low-density a-InGaZnO₄ model with ρ = 5.53 g·cm⁻³, In atom (neighbours O at 2.07, 2.13, 2.14, 2.24 and 2.27 Å; nearest metal Ga at 3.02 Å; 7.21 Å from the defect) at an O vacancy holding one H (charge 0; as H on metal; the missing O was bonded to 1 In and 2 Ga; nearest metals Ga at 1.7 Å, In at 2.3 Å, Ga at 2.5 Å, Ga at 3.5 Å and Zn at 3.6 Å) by DFT (r2SCAN) (remark: not checked against measurements; a learned potential made the glass; it may ionize in a larger cell; this method's Ga and In couplings were 30 to 70% too small in two measured radicals; the isotropic part lacks core polarization; this form is never the stable one in HSE06) => isotropic hyperfine constant A_iso of ¹¹⁵In 169 MHz, principal hyperfine parameter Aii of ¹¹⁵In (smallest in magnitude) 167 MHz, ¹¹⁵In A-tensor principal value (middle by absolute value) 168 MHz, strongest principal hyperfine coupling to the indium-115 nucleus 171 MHz
amorphous In-Ga-Zn oxide (In:Ga:Zn = 5:1:6), In atom (neighbours O at 2.10, 2.11, 2.18, 2.19 and 2.26 Å; nearest metal Ga at 3.17 Å; 5.65 Å from the defect) at an O vacancy (charge +1; the missing O was bonded to 1 In and 3 Zn; nearest metals In at 2.0 Å, Zn at 2.4 Å, Zn at 2.5 Å, Zn at 2.7 Å and Zn at 3.7 Å) by DFT (r2SCAN) (remark: not checked against measurements; a learned potential made the glass; this method's Ga and In couplings were 30 to 70% too small in two measured radicals; the isotropic part lacks core polarization; this form is never the stable one in HSE06) => isotropic hyperfine constant A_iso of ¹¹⁵In 104 MHz, principal hyperfine parameter Aii of ¹¹⁵In (smallest in magnitude) 101 MHz, ¹¹⁵In A-tensor principal value (middle by absolute value) 101 MHz, strongest principal hyperfine coupling to the indium-115 nucleus 110 MHz
amorphous InGaZnO_x (In/Ga/Zn molar ratio 2/1/1), In atom (neighbours O at 2.07, 2.09, 2.15, 2.25, 2.40 and 2.47 Å; nearest metal Zn at 3.03 Å; 4.48 Å from the defect) at an O vacancy (charge +1; the missing O was bonded to 3 In and 1 Zn; nearest metals In at 1.4 Å, In at 2.5 Å, In at 2.6 Å, Zn at 2.6 Å and Zn at 3.6 Å) by DFT (r2SCAN) (remark: not checked against measurements; a learned potential made the glass; it may ionize in a larger cell; this method's Ga and In couplings were 30 to 70% too small in two measured radicals; the isotropic part lacks core polarization; this form is never the stable one in HSE06) => isotropic hyperfine constant A_iso of ¹¹⁵In 178 MHz, principal hyperfine parameter Aii of ¹¹⁵In (smallest in magnitude) 174 MHz, ¹¹⁵In A-tensor principal value (middle by absolute value) 175 MHz, strongest principal hyperfine coupling to the indium-115 nucleus 186 MHz
amorphous InGaZnO_x (In/Ga/Zn molar ratio 2/3/1), In atom (neighbours O at 2.14, 2.20, 2.23 and 2.39 Å; nearest metal Zn at 3.21 Å; 1.85 Å from the defect) with the most spin in its sphere at an O vacancy (charge +1; the missing O was bonded to 1 In, 1 Ga and 1 Zn; nearest metals In at 1.9 Å, Zn at 2.3 Å, Ga at 2.6 Å, In at 3.0 Å and In at 3.2 Å) by DFT (r2SCAN) (remark: not checked against measurements; a learned potential made the glass; this method's Ga and In couplings were 30 to 70% too small in two measured radicals; the isotropic part lacks core polarization; this form is never the stable one in HSE06) => isotropic hyperfine constant A_iso of ¹¹⁵In 6663 MHz, principal hyperfine parameter Aii of ¹¹⁵In (smallest in magnitude) 6568 MHz, ¹¹⁵In A-tensor principal value (middle by absolute value) 6569 MHz, strongest principal hyperfine coupling to the indium-115 nucleus 6852 MHz
amorphous In-Ga mixed oxide with a molar In-to-Ga ratio of 1:2, In atom (neighbours O at 2.11, 2.12, 2.16, 2.22 and 2.29 Å; nearest metal In at 3.28 Å; 5.09 Å from the defect) at an O vacancy (charge +1; the missing O was bonded to 2 In and 1 Ga; nearest metals Ga at 1.9 Å, In at 2.7 Å, Ga at 3.0 Å, Ga at 3.2 Å and In at 3.2 Å) by LAK on r²SCAN geometries (remark: not checked against measurements; a learned potential made the glass; it may ionize in a larger cell; the isotropic part lacks core polarization; this form is never the stable one in HSE06) => isotropic hyperfine constant A_iso of ¹¹⁵In 159 MHz, principal hyperfine parameter Aii of ¹¹⁵In (smallest in magnitude) 158 MHz, ¹¹⁵In A-tensor principal value (middle by absolute value) 159 MHz, strongest principal hyperfine coupling to the indium-115 nucleus 161 MHz
amorphous InGaZnO_x (In/Ga/Zn molar ratio 1/1/2), In atom (neighbours O at 2.04, 2.10, 2.10, 2.25 and 2.37 Å; nearest metal Ga at 2.97 Å; 2.33 Å from the defect) at an O vacancy (charge +1; the missing O was bonded to 1 In and 2 Ga; nearest metals Ga at 1.8 Å, Ga at 1.8 Å, In at 2.3 Å, Zn at 3.1 Å and Ga at 3.4 Å) by DFT (r2SCAN) (remark: not checked against measurements; a learned potential made the glass; this method's Ga and In couplings were 30 to 70% too small in two measured radicals; the isotropic part lacks core polarization; this form is never the stable one in HSE06) => isotropic hyperfine constant A_iso of ¹¹⁵In -22.8 MHz, principal hyperfine parameter Aii of ¹¹⁵In (smallest in magnitude) -8.0 MHz, ¹¹⁵In A-tensor principal value (middle by absolute value) -29.0 MHz, strongest principal hyperfine coupling to the indium-115 nucleus -31.4 MHz
amorphous InGaZnO_x (In/Ga/Zn molar ratio 1/3/6), In atom (neighbours O at 2.09, 2.09, 2.20, 2.21, 2.24 and 2.33 Å; nearest metal Ga at 3.07 Å; 4.95 Å from the defect) at an O vacancy (charge +1; the missing O was bonded to 1 Ga and 2 Zn; nearest metals Zn at 1.6 Å, Ga at 1.8 Å, Zn at 2.4 Å, Zn at 2.6 Å and Ga at 2.8 Å) by HSE06 on r²SCAN geometries (remark: not checked against measurements; a learned potential made the glass; this method's Ga and In couplings were 30 to 70% too small in two measured radicals; the isotropic part lacks core polarization; this form is never the stable one in HSE06) => isotropic hyperfine constant A_iso of ¹¹⁵In 27.6 MHz, principal hyperfine parameter Aii of ¹¹⁵In (smallest in magnitude) 26.0 MHz, ¹¹⁵In A-tensor principal value (middle by absolute value) 26.2 MHz, strongest principal hyperfine coupling to the indium-115 nucleus 30.6 MHz
amorphous InGaZnO_x (In/Ga/Zn molar ratio 1/2/1), In atom (neighbours O at 2.08, 2.08, 2.09, 2.16 and 2.27 Å; nearest metal Zn at 2.96 Å; 4.05 Å from the defect) at interstitial H (charge 0; as H on metal; nearest metals Zn at 1.8 Å, Ga at 2.5 Å, Ga at 2.9 Å, Ga at 3.0 Å and Ga at 3.1 Å) by LAK on r²SCAN geometries (remark: a learned potential made the glass; the isotropic part lacks core polarization; this form is never the stable one in HSE06) => isotropic hyperfine constant A_iso of ¹¹⁵In -18.7 MHz, principal hyperfine parameter Aii of ¹¹⁵In (smallest in magnitude) -18.0 MHz, ¹¹⁵In A-tensor principal value (middle by absolute value) -18.7 MHz, strongest principal hyperfine coupling to the indium-115 nucleus -19.4 MHz
amorphous In-Zn mixed oxide with a molar In-to-Zn ratio of 1:2, In atom (neighbours O at 2.10, 2.11, 2.11, 2.12 and 2.20 Å; nearest metal Zn at 3.00 Å; 5.31 Å from the defect) at an O vacancy holding one H (charge 0; as H on metal; the missing O was bonded to 3 Zn; nearest metals Zn at 1.6 Å, Zn at 1.7 Å, Zn at 2.8 Å, Zn at 3.1 Å and In at 3.2 Å) by HSE06 on r²SCAN geometries (remark: not checked against measurements; a learned potential made the glass; this method's Ga and In couplings were 30 to 70% too small in two measured radicals; the isotropic part lacks core polarization; this form is never the stable one in HSE06) => isotropic hyperfine constant A_iso of ¹¹⁵In 42.6 MHz, principal hyperfine parameter Aii of ¹¹⁵In (smallest in magnitude) 41.5 MHz, ¹¹⁵In A-tensor principal value (middle by absolute value) 42.0 MHz, strongest principal hyperfine coupling to the indium-115 nucleus 44.2 MHz
amorphous InGaZnO_x (In/Ga/Zn molar ratio 2/1/2), In atom (neighbours O at 2.05, 2.07, 2.16 and 2.23 Å; nearest metal Zn at 2.98 Å; 2.13 Å from the defect) with the most spin in its sphere at an O vacancy (charge +1; the missing O was bonded to 1 In, 1 Ga and 1 Zn; nearest metals In at 2.1 Å, Zn at 2.2 Å, Ga at 2.5 Å, Zn at 3.4 Å and Zn at 3.5 Å) by DFT (r2SCAN) (remark: not checked against measurements; a learned potential made the glass; it may ionize in a larger cell; this method's Ga and In couplings were 30 to 70% too small in two measured radicals; the isotropic part lacks core polarization; this form is never the stable one in HSE06) => isotropic hyperfine constant A_iso of ¹¹⁵In 2908 MHz, principal hyperfine parameter Aii of ¹¹⁵In (smallest in magnitude) 2829 MHz, ¹¹⁵In A-tensor principal value (middle by absolute value) 2832 MHz, strongest principal hyperfine coupling to the indium-115 nucleus 3063 MHz
amorphous In-Ga mixed oxide with a molar In-to-Ga ratio of 1:1, In atom (neighbours O at 2.04, 2.05 and 2.11 Å; nearest metal Ga at 3.02 Å; 1.97 Å from the defect) at an O vacancy holding one H (charge 0; as H on metal; the missing O was bonded to 3 Ga; nearest metals Ga at 1.8 Å, In at 2.0 Å, Ga at 2.7 Å, Ga at 3.3 Å and Ga at 3.4 Å) by HSE06 on r²SCAN geometries (remark: not checked against measurements; a learned potential made the glass; this method's Ga and In couplings were 30 to 70% too small in two measured radicals; the isotropic part lacks core polarization; this form is never the stable one in HSE06) => isotropic hyperfine constant A_iso of ¹¹⁵In 843 MHz, principal hyperfine parameter Aii of ¹¹⁵In (smallest in magnitude) 763 MHz, ¹¹⁵In A-tensor principal value (middle by absolute value) 773 MHz, strongest principal hyperfine coupling to the indium-115 nucleus 994 MHz
amorphous In-Zn mixed oxide with a molar In-to-Zn ratio of 5:1, In atom (neighbours O at 2.03, 2.04, 2.15 and 2.17 Å; nearest metal In at 3.07 Å; 2.57 Å from the defect) at an O vacancy (charge +1; the missing O was bonded to 2 In and 1 Zn; nearest metals In at 1.6 Å, Zn at 2.1 Å, In at 2.5 Å, In at 2.6 Å and Zn at 2.7 Å) by LAK on r²SCAN geometries (remark: not checked against measurements; a learned potential made the glass; it may ionize in a larger cell; the isotropic part lacks core polarization; this form is never the stable one in HSE06) => isotropic hyperfine constant A_iso of ¹¹⁵In 306 MHz, principal hyperfine parameter Aii of ¹¹⁵In (smallest in magnitude) 287 MHz, ¹¹⁵In A-tensor principal value (middle by absolute value) 294 MHz, strongest principal hyperfine coupling to the indium-115 nucleus 337 MHz
amorphous In-Zn mixed oxide with a molar In-to-Zn ratio of 1:1, In atom (neighbours O at 2.08, 2.15, 2.16, 2.20, 2.23 and 2.28 Å; nearest metal In at 3.18 Å; 4.67 Å from the defect) at an O vacancy (charge +1; the missing O was bonded to 1 In and 3 Zn; nearest metals In at 1.8 Å, Zn at 1.9 Å, Zn at 2.2 Å, Zn at 2.6 Å and Zn at 3.3 Å) by LAK on r²SCAN geometries (remark: not checked against measurements; a learned potential made the glass; it may ionize in a larger cell; the isotropic part lacks core polarization; this form is never the stable one in HSE06) => isotropic hyperfine constant A_iso of ¹¹⁵In 77.4 MHz, principal hyperfine parameter Aii of ¹¹⁵In (smallest in magnitude) 72.8 MHz, ¹¹⁵In A-tensor principal value (middle by absolute value) 73.7 MHz, strongest principal hyperfine coupling to the indium-115 nucleus 85.7 MHz
amorphous In-Ga-Zn oxide (In:Ga:Zn = 5:1:3), In atom (neighbours O at 2.08, 2.09, 2.11, 2.22 and 2.34 Å; nearest metal Ga at 3.13 Å; 2.48 Å from the defect) at an O vacancy (charge +1; the missing O was bonded to 3 In and 1 Zn; nearest metals Zn at 1.8 Å, In at 2.2 Å, In at 2.3 Å, In at 2.5 Å and In at 3.6 Å) by HSE06 on r²SCAN geometries (remark: not checked against measurements; a learned potential made the glass; it may ionize in a larger cell; this method's Ga and In couplings were 30 to 70% too small in two measured radicals; the isotropic part lacks core polarization; this form is never the stable one in HSE06) => isotropic hyperfine constant A_iso of ¹¹⁵In 123 MHz, principal hyperfine parameter Aii of ¹¹⁵In (smallest in magnitude) 120 MHz, ¹¹⁵In A-tensor principal value (middle by absolute value) 120 MHz, strongest principal hyperfine coupling to the indium-115 nucleus 129 MHz